DFT results

Substitutional zirconium on the scandium site (Zr_Sc) (12-fold site) in Al2Sc3Zn9 (space group #12) (on 1 of 6 sublattice sites) was studied in r²SCAN, where its substitution energy E_sub equals 0.29 eV.
Substitutional bismuth on the tellurium site (Bi_Te) (next to 2 Hf and 1 Zr) in a sheet of HfS2Te2Zr (Bi doping level: 12.5%) was studied in HSE (remark: doubtful), where its electron work function equals 5.15 eV.
Within HSE, As3MgRh6Si (space group #187) is found to have an elastic stiffness c33 of 278.2 GPa, an elastic stiffness c44 of 65.60 GPa and a polycrystalline Poisson's ratio ν (Hill average) of 0.341.
Within r²SCAN, MnFe2Pd2Ni7 (space group P-4m2) is found to have a density of states within about 0.4 eV of the Fermi energy of 0.544 states/eV per atom, a spin polarization near the Fermi level of -48.72 % and a maximum local spin moment of 3.883 μ_B.
Within r²SCAN, Cd2Hg3S3Se2 (space group #44) is found to have an a of 4.257 Å, a b-axis length of 4.261 Å and a lattice constant c of 29.91 Å.
Within HSE, substitutional gold on the tin site (Au_Sn) (next to 3 S and 3 Se) in Pb3S4Se2Sn3 (space group #2) (on 1 of 9 sublattice sites) (remark: doubtful: the cells may differ in a second way, such as a distortion that only some of them made, so their differences needn't come from the stated change) is found to have a calculated widest band gap in the vicinity of the Fermi level of 0.642 eV.
Y2Pt3PdCd2 (space group Cm) was studied in HSE, where its density of states within about 0.4 eV of the Fermi energy equals 0.342 states/eV per atom.
Within PBEsol+DMFT, a neutral lithium interstitial defect (Li_i) in CrIn2S6Sc (space group #146) (40-atom supercell) is found to have a largest local d moment surviving at long times in the paramagnet of 3.311 μ_B and a largest unscreened (instantaneous) d-shell local moment of 3.493 μ_B.
Within DFT-LDA, the (11-20) surface of Au3Ag (space group P-6m2) (8.6 Å film) (remark: doubtful: it includes the strain energy of another functional's geometry) is found to have a surface energy of 1.61 J m-2.
Within HSE, Ag4Lu (space group #87) (remark: doubtful: it includes the strain energy of another functional's geometry) is found to have a formation energy from the elements of -0.21 eV/atom.
Within r²SCAN+rVV10, a neutral scandium-on-yttrium antisite defect (Sc_Y) in Al3N6Sc2Y (space group #164) (48-atom supercell) is found to have a calculated widest band gap in the vicinity of the Fermi level of 0.413 eV and a calculated gap between the highest occupied and lowest unoccupied levels of 0.413 eV.
Li substituting for Se (site 1 of 2) in GaSe (space group P-6m2) (1 in 16) was studied in HSE06+D3(BJ) (remark: doubtful: it includes the strain energy of another functional's geometry), where its substitution energy E_sub equals 2.33 eV.
Within evGW@r²SCAN, H6HfK2 (space group #189) is found to have a calculated band gap of 6.85 eV.
Substitutional tungsten on the molybdenum site (W_Mo) in Cl2H2MoO3 (space group #31) (on 1 of 4 sublattice sites) was studied in HSE, where its calculated widest band gap in the vicinity of the Fermi level equals 3.298 eV and its calculated gap between the highest occupied and lowest unoccupied levels equals 3.298 eV.
Within r²SCAN+rVV10, CaCo2B2N (space group I4/mmm) is found to have a magnetic moment of 0.15 μB per atom.
Within SCAN, GaInSTe (space group #46) (remark: doubtful: it includes the strain energy of another functional's geometry) is found to have a formation energy from the elements of -0.44 eV/atom.
the GaGeY(11-20) surface (space group #156) (8.2 Å thick) was studied in HISS, where its density of states within about 0.2 eV of the Fermi energy equals 0.339 states/eV per atom.
Substitutional titanium on the zirconium site (Ti_Zr) in Pd6ScZr (space group #123) (on 1 of 4 sublattice sites) was studied in GGA-PBEsol (remark: doubtful), where its density of states within about 0.4 eV of the Fermi energy equals 0.397 states/eV per atom.
Within EV93, an ultrathin sheet of B2O6U (space group #15) (number of layers: 2) is found to have an ionisation energy of 7.51 eV.
Cl substituting for Br (next to 1 Ca and 2 Pb) in a sheet of Ca2PbBr6 (1 in 18) was studied in r²SCAN, where its substitution energy E_sub equals -0.31 eV.
Within HISS, the Fe3MnNi3Pt(010) surface (space group #44) (9.0 Å thick) is found to have a calculated band gap of 0.00 eV.
Within r²SCAN+SOC, HfTaW2Si2 (space group Fmm2) is found to have a density of states within about 0.4 eV of the Fermi energy of 0.599 states/eV per atom.
Within r²SCAN+rVV10, substitutional cobalt on the iridium site (Co_Ir) in BIr (space group #63) (on 1 of 16 sublattice sites) is found to have a density of states within about 0.4 eV of the Fermi energy of 0.133 states/eV per atom.
Substitutional selenium on the oxygen site (Se_O) (site 2 of 4) in Bi2O4Sr (space group #12) (on 1 of 16 sublattice sites) was studied in DFT-LDA (remark: doubtful: it includes the strain energy of another functional's geometry), where its substitution energy E_sub equals 2.63 eV.
Within GGA-PBEsol, AsS5Sc6 (space group #12) is found to have a density of states within about 0.4 eV of the Fermi energy of 0.477 states/eV per atom, an arithmetic mean of the Voigt and Reuss shear moduli of 60.29 GPa, a VRH-averaged elastic modulus E of 152.1 GPa, a polycrystalline Poisson's ratio ν (Hill average) of 0.261, a longitudinal sound speed in the polycrystalline material of 6.837 km s⁻¹ and a S-wave velocity of the polycrystalline material of 3.887 km s⁻¹.
O6Sc3Zr (space group #11) was studied in HSEsol (remark: doubtful: the k-points may have missed a band edge, or a crossing of bands), where its density of states within about 0.4 eV of the Fermi energy equals 0.046 states/eV per atom.
Within r²SCAN, CuNi4Pt4 (space group #139) (remark: doubtful) is found to have a density of states within about 0.4 eV of the Fermi energy of 1.046 states/eV per atom.
Within GGA-PBEsol, the (10-10) surface of MgPb2S2Se (space group P-3m1) (14.0 Å film) is found to have a surface energy of 0.49 J m-2.
hexagonal-diamond Ge (space group #194) was studied in DFT-LDA, where its calculated widest band gap in the vicinity of the Fermi level equals 0.211 eV and its calculated gap between the highest occupied and lowest unoccupied levels equals 0.211 eV.
Substitutional lanthanum on the yttrium site (La_Y) in PtSnY (space group #157) (on 1 of 9 sublattice sites) was studied in HSE, where its substitution energy E_sub equals 0.22 eV.
Mg6S5SeTe2Zn2 (space group #42) was studied in SevenNet-0 (machine-learned potential), where its arithmetic mean of the Voigt and Reuss shear moduli equals 16.55 GPa, its VRH-averaged elastic modulus E equals 44.35 GPa, its highest Γ-point phonon frequency of the simulation cell equals 331.3 1/cm, its excess enthalpy over a mechanical mixture of Pmm2 Mg3ZnSe3Te and Pmm2 Mg3ZnS3Te equals 4.463 meV/atom, its polycrystalline Poisson's ratio ν (Hill average) equals 0.340 and its longitudinal sound speed in the polycrystalline material equals 4.635 km s⁻¹.
Within GGA-PBEsol, a neutral carbon vacancy (V_C) in CInNb2 MAX phase (32-atom supercell) is found to have a density of states within about 0.4 eV of the Fermi energy of 0.499 states/eV per atom.